Computed values

crystal & symmetry & method & B0 [GPa] \\
\hline
CsRbOsO4 & #82 & HISS+SOC & 15 \\